Simulation summary

Nb₂Pd (#140) by WC → density of states within about 0.2 eV of the Fermi level 1.132 states/eV per atom
Au₄Cu₃(100) (#139), 7.3-Å-thick slab by r2SCAN → density of states within about 0.2 eV of the Fermi level 0.294 states/eV per atom
SrMgPd(100) (#62), 11.3-Å-thick slab by mBEEF → density of states within about 0.2 eV of the Fermi level 0.495 states/eV per atom
TiZnBi, (001) thin film, t_film ≈ 14 Å, surface ∥ parent {001}_tet, Sb replacing the outermost Bi by PBEsol → density of states within about 0.2 eV of the Fermi level 0.631 states/eV per atom
TiV₃(001) (#63), 8.4-Å-thick slab by LDA → density of states within about 0.2 eV of the Fermi level 1.602 states/eV per atom
Zr₂Nb, (100) thin film, thickness of about 8 Å, with substitution of the outermost Nb by Ta by r2SCAN → density of states within about 0.2 eV of the Fermi level 1.360 states/eV per atom
NiAgCu3 (R3m) by r2SCAN → density of states within about 0.2 eV of the Fermi level 0.441 states/eV per atom, spin polarisation near the Fermi level -28.00 %, largest spin moment on one atom 0.475 μB
CrIrNi, (010) thin film, roughly 8 angstroms thick, using the ordered phase's crystallographic axes, outermost chromium atoms replaced by vanadium by LDA → density of states within about 0.2 eV of the Fermi level 0.998 states/eV per atom
Hf₆Sn₂Ge, (101̄0) thin film, roughly 13 angstroms thick, using the ordered phase's crystallographic axes, outermost tin atoms replaced by zinc by HSE06 → density of states within about 0.2 eV of the Fermi level 0.643 states/eV per atom
NbSi(001) (#198), 5.0-Å-thick slab by r2SCAN → density of states within about 0.2 eV of the Fermi level 0.669 states/eV per atom
Ta₂NbRu(110) (#225), 11.3-Å-thick slab by r2SCAN+SOC → density of states within about 0.2 eV of the Fermi level 0.793 states/eV per atom
Au8ZnAl2 (P-1), (001) surface, 13.2 Å film by SOGGA → density of states within about 0.2 eV of the Fermi level 0.335 states/eV per atom
MgIr₂Zn₆(112̄0) (#166), 14.6-Å-thick slab by HSE06 → density of states within about 0.2 eV of the Fermi level 0.247 states/eV per atom
Ni3InAl2 (P4/mmm) by r2SCAN+rVV10 → density of states within about 0.2 eV of the Fermi level 0.357 states/eV per atom
Au₈Ag₃, (100) thin film, parent-cubic {510} orientation, with a thickness of about 13 Å by PBEsol → density of states within about 0.2 eV of the Fermi level 0.275 states/eV per atom
FeCoPt (P-6m2) by AM05 → density of states within about 0.2 eV of the Fermi level 0.685 states/eV per atom, mean Fermi velocity 3.243 10⁵ m/s, spin polarisation near the Fermi level -58.49 %, largest spin moment on one atom 2.788 μB
YCuP, (112̄0) thin film, roughly 8 angstroms thick, using the ordered phase's crystallographic axes, outermost copper atoms replaced by gold by TASK → density of states within about 0.2 eV of the Fermi level 0.390 states/eV per atom
MoRh₂Cu (#139) by PBEsol → density of states within about 0.2 eV of the Fermi level 0.570 states/eV per atom, mean Fermi velocity 4.836 10⁵ m/s, shear modulus (Hill average) 109.7 GPa, Young's modulus (Hill average) 289.8 GPa, elastic constant C11 351.6 GPa, elastic constant C12 224.7 GPa
Co₂NiCu₂ (#107) by PBEsol → density of states within about 0.2 eV of the Fermi level 0.953 states/eV per atom, spin polarisation near the Fermi level -65.19 %, shear modulus (Hill average) 86.45 GPa, Young's modulus (Hill average) 227.2 GPa, elastic constant C11 352.5 GPa, elastic constant C12 102.7 GPa
Ta5Ru6Cu (Immm), (001) surface, 6.6 Å film by HSE06 → density of states within about 0.2 eV of the Fermi level 0.625 states/eV per atom
LaPdGe₂ (#63) by HISS → density of states within about 0.2 eV of the Fermi level 0.293 states/eV per atom
Hf₄FePt(101) (#124), 6.3-Å-thick slab by PBEsol → density of states within about 0.2 eV of the Fermi level 1.137 states/eV per atom
HfZr₅Ru₄(110) (#123), 6.9-Å-thick slab by r2SCAN+SOC → density of states within about 0.2 eV of the Fermi level 0.859 states/eV per atom
CuP₄ (#14) by v2-sregTM → density of states within about 0.2 eV of the Fermi level 0.337 states/eV per atom